First-principles data

Q: What does HISS give for missing O atom with N added, near the boundary of amorphous Al2O3 on amorphous In3GaZn2O8 (0.6 Å into the amorphous In3GaZn2O8 from interface 2) (remark: one site in one model; shallow levels aren't counted; includes a wider rearrangement of the stack)?
A: The stable charge with the Fermi level at the VBM of amorphous In3GaZn2O8 is 3 e and the stable charge with the Fermi level at the CBM of amorphous In3GaZn2O8 is -1 e.

Q: What does r2SCAN+rVV10 give for the reaction Si-O + H2O → Si-OH + H-O of one molecule with one Si-O bond in organosilicate glass (SiCOH) in porous form (methyl:Si = 2:3, cell formula Si27C18O45H54) (mean over 3 typical bonds) (remark: barely checked against measurements; the glass is a bond-switching model; probably about 0.2 eV too low, to judge by coupled cluster on molecules)?
A: The transition-state energy (relative to the free gas and the empty glass) is 1.33 eV and the activation barrier (from the molecule's lowest state beside the bond) is 1.71 eV.

Q: What does DFT-r2SCAN give for Ir on Cu's site in θ-CuAl2 (I4/mcm) (remark: not checked against measurements)?
A: The relaxation volume is 4.4 Å³, the slope of the formation energy with tensile biaxial strain in the (001) plane is -39 meV/% and the slope of the formation energy with tensile strain under uniaxial stress along [100] is -12 meV/%.

Q: What does r2SCAN+rVV10 with HSE06 band edges + a hydrogenic model with r2SCAN's band mass give for substitutional Pb on the In site (PbIn) in zinc-blende InAs (F-43m, no. 216) (in the growth that favours it most, with chemical potentials relative to the elements of -0.17 eV for Pb and -0.72 eV for In) (remark: not checked against measurements)?
A: The formation energy with Fermi level at valence band top (charge 0) is 0.49 eV.